First-principles data

| formula | symmetry | case | functional | result |
|---|---|---|---|---|
| monoclinic SnSi5C2 | Cm | +3% biaxial strain in the (001) plane, other dimensions held | r2SCAN | average nearest-neighbor distance 2.076 Å; shortest Si–neighbor distance in the first coordination shell 1.935 Å; longest Si–neighbour distance in the first coordination sphere 2.447 Å |
| hexagonal AuMnP | P-62m | on the lattice of MnNiP | PBE | average nearest-neighbor distance 2.202 Å; ⟨dNN⟩ (Au site, 4-fold coordination) 2.254 Å |